VBr₃F₆ (space group #2) by r2SCAN+rVV10 => calculated VBM–CBM gap 1.21 eV
La₂Pt₂Si (space group #71) by r²SCAN => calculated VBM–CBM gap 0.00 eV
Ag₂H₂F₅ (space group #12) by HSE => calculated VBM–CBM gap 0.57 eV
LaYCu2O2Se2 (space group P4mm) by HSE => calculated VBM–CBM gap 2.36 eV
Y₂SnGe₂ (space group #65) by HSE => calculated VBM–CBM gap 0.00 eV
terbium bismuthide (space group #225) by HSE (remark: 4f levels left out) => calculated VBM–CBM gap 0.00 eV
LaGaPo₂ (space group #166) by HSE => calculated VBM–CBM gap 0.72 eV
Ca₂NbPt₃Si₄ (space group #115) by r²SCAN => calculated VBM–CBM gap 0.00 eV